Calculated properties

1. [Hf(C2H5NO2)(OH)4(H2O)]⁰(aq), octahedral, singlet, ligand bound by 1 carboxyl O, protonated at amine N; ligand, in any protonation state: glycinate: B3LYP-D4/C-PCM with 12 explicit outer waters ⟨r(Hf–O_carboxyl)⟩ 2.189 Å, mean bond length ⟨Hf–OH⟩ 2.065 Å, mean Hf–O(H2O) bond length 2.316 Å, number of hydrogen bonds donated to outer-sphere water molecules 6, number of hydrogen bonds accepted from outer-sphere water molecules 6
2. aqueous [Hf(C2O4)(OH)2(H2O)3], pentagonal bipyramidal, singlet, ligand bound by 2 carboxyl O; ligand, in any protonation state: oxalate: B3LYP-D4/C-PCM with 12 explicit outer waters ⟨r(Hf–O_carboxyl)⟩ 2.203 Å, mean bond length ⟨Hf–OH⟩ 2.052 Å, mean Hf–O(H2O) bond length 2.259 Å, number of hydrogen bonds donated to outer-sphere water molecules 7, number of hydrogen bonds accepted from outer-sphere water molecules 5